First-principles data

Within r2SCAN, YPtAs (P6_3/mmc, hexagonal) (remark: metallic, and in good metals electrons carry most of the heat) is found to have an electronic heat conductivity λe at 300 K by the Wiedemann–Franz–Lorenz law of 17 W m-1 K-1, a B/G of 2.48, a longitudinal acoustic velocity of 4.36 km/s, a transverse elastic wave velocity vt of 2.23 km/s, a mean sound velocity vm of 2.50 km/s, a Debye temp. of 274 K and a minimum phonon thermal conductivity of 0.66 W m-1 K-1.

ScZr4Zn5 (P4/mmm, tetragonal) was studied in r2SCAN, where its ε′(633 nm) equals 6.5 and its imaginary part of the dielectric function at 633 nm equals 26.

Within r2SCAN, barium gadolinium niobate (Ba2GdNbO6) (Fm-3m, cubic) is found to have a Ba 5p orbital occupancy per atom of 5.9, a barium 5p band centre (filled states only, valence band top at zero) of -11.07 eV, a Gd 5d orbital occupancy per atom of 1.4, a gadolinium 5d band centre (filled states only, valence band top at zero) of -2.48 eV, a Gd 4f orbital occupancy per atom of 7.1 and a gadolinium 4f band centre (filled states only, valence band top at zero) of -1.70 eV.

IrZn4 (I4/m, tetragonal) was studied in r2SCAN, where its ε″ (interband, 0.5 eV) equals 28, its ε″ (interband, 0.75 eV) equals 27, its ε″ (interband, 1 eV) equals 28, its ε″ (interband, 1.25 eV) equals 24, its ε″ (interband, 1.5 eV) equals 24 and its ε″ (interband, 2 eV) equals 22.

Within r2SCAN, Mg3Ag3Au2 (Pmmm, orthorhombic) is found to have an ε″ (interband, 0.5 eV) of 93, an ε″ (interband, 0.75 eV) of 40, an ε″ (interband, 1 eV) of 29, an ε″ (interband, 1.25 eV) of 22, an ε″ (interband, 1.5 eV) of 17 and an ε″ (interband, 2 eV) of 6.7.

Y12Pd6Sn (Im-3, cubic) was studied in r2SCAN, where its stiffness coefficient c11 equals 104 GPa, its stiffness coefficient c12 equals 43.5 GPa and its stiffness coefficient c44 equals 20.9 GPa.

BaWS4 (P2_1/c, monoclinic) was studied in r2SCAN+rVV10, where its B/G equals 2.56, its longitudinal acoustic velocity equals 3.16 km/s, its transverse elastic wave velocity vt equals 1.60 km/s, its mean sound velocity vm equals 1.79 km/s, its Debye temp. equals 176 K and its minimum phonon thermal conductivity equals 0.38 W m-1 K-1.

BiFe2InO6 (R3, rhombohedral) was studied in r2SCAN+U, where its formation energy from the elements equals -1.6 eV atom⁻¹.